{"formula": "substrate-free Hf0.5Zr0.5O2 film 2 cation layers thick, cut parallel to the (001) plane of the tetragonal P42/nmc crystal", "case": "indexed on a 3.6 × 3.6 × 5.2 Å cell, Hf and Zr in alternate planes, in-plane lattice relaxed, with areas as cut, bare, held to its symmetry", "xc": "one-shot HSE06 on r2SCAN+rVV10 orbitals and geometries", "remark": "not checked against measurements; keeps its phase only while its symmetry is held; the k-mesh can miss a band edge", "EA (bulk band edge, mean of both faces) [eV]": 2.68}
{"formula": "a free-standing (101) film of 4 cation layers cut from polar orthorhombic (Pca21) HfO2", "case": "polar axis c, with 1 × (OH⁻ added on the positive face and H⁺ added on the negative face) per 36 Å² cell", "xc": "HSE06 on r2SCAN+rVV10 geometries", "remark": "not checked against measurements; sensitive to the arrangement of H; the k-mesh can miss a band edge", "electron affinity (EA) based on the bulk conduction band edge, on the face with positive polarisation charge [eV]": 1.10, "χ (bulk CBM, P⁻ surface) [eV]": 1.20}
{"formula": "unsupported 6-cation-layer (100) slab cleaved from ferroelectric o-ZrO2 (Pca21)", "case": "bulk P along [001], H2O surface density of 1 per 26 Å² on each of the two faces", "xc": "r2SCAN+rVV10", "remark": "not checked against measurements; sensitive to the arrangement of H; the k-mesh can miss a band edge", "EA (bulk band edge, mean of both faces) [eV]": 2.79}